{"compound": "Fm-3m Al(100) grown on P4/mbm Ta3B2(100)", "method": "r2SCAN+rVV10", "ideal work of separation [J/m^2]": 4.18, "minimum atom–atom distance between film and substrate [angstrom]": 2.19, "contact potential difference (CPD) [eV]": 0.784}
{"compound": "Im-3m W(110) on Fm-3m Co2MnGa(110)", "method": "r2SCAN+rVV10", "ideal work of separation [J/m^2]": 5.26, "minimum atom–atom distance between film and substrate [angstrom]": 2.45, "contact potential difference (CPD) [eV]": -0.0215}
{"compound": "P21/c Pb2O3(100) on R-3m SrCN2(01-12)", "method": "r2SCAN+rVV10", "ideal work of separation [J/m^2]": 0.835, "minimum atom–atom distance between film and substrate [angstrom]": 2.55, "interfacial dipole shift [eV]": 0.233}
{"compound": "Pm-3m Pd3Sn(100) grown on I4/mcm Fe2B(101)", "method": "r2SCAN+rVV10", "ideal work of separation [J/m^2]": 3.69, "minimum atom–atom distance between film and substrate [angstrom]": 2.17, "contact potential difference (CPD) [eV]": 0.806}
{"compound": "F-43m InP(110) grown on P-3m1 HfSe2(0001)", "method": "r2SCAN+rVV10", "ideal work of separation [J/m^2]": 0.227, "minimum atom–atom distance between film and substrate [angstrom]": 3.21, "interfacial dipole shift [eV]": -0.0409}
{"compound": "Pnma Cr3C2(001) on F-43m GaP(110), fit 2", "method": "r2SCAN+rVV10", "remark": "this method failed a lab check: work of separation", "ideal work of separation [J/m^2]": 2.89}
{"compound": "P6_3mc CdS(10-10) grown on P6_3/m Ca5P3O12F(11-20)", "method": "r2SCAN+rVV10", "ideal work of separation [J/m^2]": 0.778, "minimum atom–atom distance between film and substrate [angstrom]": 2.23, "interfacial dipole shift [eV]": 1.49}
{"compound": "R32 Ni3Se2(01-12) grown on R-3m B(11-20)", "method": "r2SCAN+rVV10", "remark": "this method failed a lab check: work of separation", "ideal work of separation [J/m^2]": 2.41}
{"compound": "Im-3m V(100) grown on Pm-3m NdB6(111)", "method": "r2SCAN+rVV10", "ideal work of separation [J/m^2]": 2.98, "minimum atom–atom distance between film and substrate [angstrom]": 2.04, "contact potential difference (CPD) [eV]": -0.273}
{"compound": "Pnma ZrGe(110) grown on Im-3m W(110)", "method": "r2SCAN+rVV10", "ideal work of separation [J/m^2]": 3.80, "minimum atom–atom distance between film and substrate [angstrom]": 2.55, "contact potential difference (CPD) [eV]": -1.02}
{"compound": "Pbcn AlTaO4(010) grown on R-3c TeO3(10-11)", "method": "r2SCAN+rVV10", "ideal work of separation [J/m^2]": 2.34, "minimum atom–atom distance between film and substrate [angstrom]": 1.79, "interfacial dipole shift [eV]": -2.78}
{"compound": "I4_1/amd Sn(100) grown on P6_3/mmc Be(10-11), coincidence cell 4", "method": "r2SCAN+rVV10", "ideal work of separation [J/m^2]": 1.43, "minimum atom–atom distance between film and substrate [angstrom]": 2.55, "contact potential difference (CPD) [eV]": -1.01}
{"compound": "I-42d CaGeN2(001) grown on Pca2_1 CoAsS(010)", "method": "r2SCAN+rVV10", "ideal work of separation [J/m^2]": 1.74, "minimum atom–atom distance between film and substrate [angstrom]": 1.65, "interfacial dipole shift [eV]": -1.32}
{"compound": "P21/c Ba3As14(011) on R3m Sb2TeSe2(0001)", "method": "r2SCAN+rVV10", "ideal work of separation [J/m^2]": 0.169, "minimum atom–atom distance between film and substrate [angstrom]": 3.06}
{"compound": "P-3m1 Mg3Sb2(0001) on I41/amd TiO2(112)", "method": "r2SCAN+rVV10", "ideal work of separation [J/m^2]": 0.981, "minimum atom–atom distance between film and substrate [angstrom]": 1.96, "interfacial dipole shift [eV]": -1.60}
{"compound": "Pnma CuSbS2(001) on C2/m Ga2O3(100)", "method": "r2SCAN+rVV10", "ideal work of separation [J/m^2]": 0.409, "minimum atom–atom distance between film and substrate [angstrom]": 2.86, "interfacial dipole shift [eV]": -0.380}
{"compound": "P-3m1 MgAl2C2(0001) grown on P4_2/mnm TiO2(110)", "method": "r2SCAN+rVV10", "ideal work of separation [J/m^2]": 1.14, "minimum atom–atom distance between film and substrate [angstrom]": 1.87, "interfacial dipole shift [eV]": -1.04}
{"compound": "Pnma ZrGe(001) grown on Pnma Ir3Si4(100)", "method": "r2SCAN+rVV10", "ideal work of separation [J/m^2]": 2.49, "minimum atom–atom distance between film and substrate [angstrom]": 2.46, "contact potential difference (CPD) [eV]": -0.860}
{"compound": "Pnnm RuSb2(010) on Pbcn MgNb2O6(100)", "method": "r2SCAN+rVV10", "ideal work of separation [J/m^2]": 0.552, "minimum atom–atom distance between film and substrate [angstrom]": 2.40, "interfacial dipole shift [eV]": 1.45}
{"compound": "Pnma Ir2Si(001) grown on Pnnm In4Se3(100), coincidence cell 2", "method": "r2SCAN+rVV10", "remark": "this method failed a lab check: work of separation", "ideal work of separation [J/m^2]": 1.96}
{"compound": "I4/mcm Mo5Si3(110) grown on F-43m InP(110)", "method": "r2SCAN+rVV10", "remark": "this method failed a lab check: work of separation", "ideal work of separation [J/m^2]": 2.49}
{"compound": "P6_3/mmc Mg(10-11) grown on P4_2/mnm TiO2(100)", "method": "r2SCAN+rVV10", "remark": "this method failed a lab check: work of separation", "ideal work of separation [J/m^2]": 1.43}
{"compound": "Ama2 Sr2GeSe4(100) on P42/nmc HfO2(001)", "method": "r2SCAN+rVV10", "ideal work of separation [J/m^2]": 0.557, "minimum atom–atom distance between film and substrate [angstrom]": 2.45, "interfacial dipole shift [eV]": -1.50}
{"compound": "Pnma CaSnO3(010) grown on P4_2/nmc HfO2(001)", "method": "r2SCAN+rVV10", "ideal work of separation [J/m^2]": 1.81, "minimum atom–atom distance between film and substrate [angstrom]": 1.99, "interfacial dipole shift [eV]": -1.02}
{"compound": "Fd-3m LaRh2(111) on Fm-3m Li2O(111)", "method": "r2SCAN+rVV10", "remark": "this method failed a lab check: work of separation", "ideal work of separation [J/m^2]": 1.13}
{"compound": "Immm Rb2PtS2(011) on R-3m MgCN2(01-12)", "method": "r2SCAN+rVV10", "ideal work of separation [J/m^2]": 0.344, "minimum atom–atom distance between film and substrate [angstrom]": 2.99, "interfacial dipole shift [eV]": -0.803}
{"compound": "Mo(110)/brookite-structured TiO2(110) stack", "method": "r2SCAN+rVV10", "remark": "this method failed a lab check: a work of adhesion's change between two substrates", "ideal work of separation [J/m^2]": 2.57, "work of adhesion (lesser of the work of separation and twice the metal surface energy) [J/m^2]": 2.57, "equilibrium wetting angle θ_eq [degrees]": 104}
{"compound": "R-3m KLaTe2(0001) grown on Amm2 BaTiO3(100)", "method": "r2SCAN+rVV10", "ideal work of separation [J/m^2]": 0.511, "minimum atom–atom distance between film and substrate [angstrom]": 2.56, "interfacial dipole shift [eV]": -1.73}
{"compound": "Pm-3m SrHg(100) grown on Fm-3m Cu(100)", "method": "r2SCAN+rVV10", "ideal work of separation [J/m^2]": 2.10, "minimum atom–atom distance between film and substrate [angstrom]": 2.50, "contact potential difference (CPD) [eV]": -0.707}
{"compound": "Fm-3m Pt(110) grown on P6_3/m Ti3Se4(10-10), coincidence cell 2", "method": "r2SCAN+rVV10", "ideal work of separation [J/m^2]": 2.79, "minimum atom–atom distance between film and substrate [angstrom]": 2.39, "contact potential difference (CPD) [eV]": 1.84}
{"compound": "Fm-3m TiN(100) grown on Fdd2 TiP2S6(110)", "method": "r2SCAN+rVV10", "remark": "this method failed a lab check: work of separation", "ideal work of separation [J/m^2]": 0.813}
{"compound": "F-43m CdS(111)A grown on F-43m GaAs(111)B, coincidence cell 3", "method": "r2SCAN+rVV10", "ideal work of separation [J/m^2]": 1.75, "minimum atom–atom distance between film and substrate [angstrom]": 2.34, "interfacial dipole shift [eV]": -1.05}